Q: What does r2SCAN+rVV10 give for trigonal AgCdScCl₆ (P3̄1c)?
A: The mh (∥ ab) is 2.7 m0 and the c-axis hole effective mass is 2.2 m0.